Simulation summary

Task: estimate the GGA-PBEsol result for the (11-20) surface of FePd [R-3m] (5.3 Å film).
Answer: work function φ 4.5 eV

Task: estimate the GGA-PBE result for the (100) PdRuGdSi<sub>2</sub> surface [I-4m2] (4.1-Å-thick slab) (remark: doubtful).
Answer: DOS near E<sub>F</sub> (about ±0.2 eV) 0.659 states/eV per atom and degree of spin polarisation around E<sub>F</sub> -4.62 %

Q: What does PET-OMat-S (machine-learned potential) give for the (100) ThCr2Si2-type Pd<sub>2</sub>BaAs<sub>2</sub> surface [I4/mmm] (4.5-Å-thick slab)?
A: The surface energy σ is 0.5 J m-2.

Q: What does AM05 give for a Pb atom occupying an In lattice site (site 1 of 2) in In₂GaAlSb₄ [P3m1, trigonal] (at a (0001) biaxial strain of -2.4% (ordered structure's axes), site fraction 1/8)?
A: The theoretical electronic gap between occupied and empty levels is 0.000 eV.